formula; symmetry; theory; shear modulus (Hill average) [GPa]; Young's modulus (Hill average) [GPa]; elastic constant C11 [GPa]; elastic constant C12 [GPa]; elastic constant C13 [GPa]; elastic constant C33 [GPa]
GaIn4P2As3; I-4m2; PBEsol; 30.49; 78.59; 108.6; 28.54; 48.55; 89.65